r2SCAN+rVV10//rev-vdW-DF2 run on the reaction Ru(acac)2(CO)2* → Ru(acac)(CO)2* + acac* on Ru(0001) precovered with 5.0 CH3 per nm², 1.59 nm² cell, acac: acetylacetonate (remark: the same calculation in rev-vdW-DF2 missed its lab check on clean surfaces' barriers) finished: E_TS − E_IS, with the adsorbed reactant as initial state = 1.55 eV
r2SCAN+rVV10//rev-vdW-DF2 run on Mo(CH₂CHCHCH₂)₃* dissociation into Mo(CH₂CHCHCH₂)₂* and CH₂CHCHCH₂* on H-precovered Mo(110) (11.4 H/nm²), supercell area of 1.75 nm² (remark: the same calculation in rev-vdW-DF2 missed its lab check on clean surfaces' barriers; the barrier may be far too high, as the path may not begin at the reactant's lowest pose) finished: E_TS − E_IS, with the adsorbed reactant as initial state = 1.69 eV, transition-state energy referenced to the vapour-phase reactant = -2.06 eV
RPBE//rev-vdW-DF2 run on elementary step chd* → cyclo[CH₂CHCHCHCHCH]* + H* on Ir(111) with coadsorbed Cl at 6.8 per nm², 1.03 nm² cell, chd: 1,3-cyclohexadiene (remark: the barrier may be too high, as the path starts above the reactants' lowest state; the layer rearranges into a higher form than its reference, and a lower one may exist; the reactant is unbound in this method, so this means little) finished: E_TS − E_IS, with the adsorbed reactant as initial state = 0.73 eV
r2SCAN+rVV10//rev-vdW-DF2 run on reaction Rh(EtCp)(cod)* → Rh(cyclo[CCH2CH2CHCHCH2CH2CH])(EtCp)* + H* on Rh(100), cod: 1,5-cyclooctadiene (remark: the same calculation in rev-vdW-DF2 missed its lab check; an adsorbed state has a lower form, perhaps behind a barrier; the path may rise further; only an estimate, as no saddle converged; further bonds break past the saddle) finished: E_TS − E_IS, with the adsorbed reactant as initial state = 0.10 eV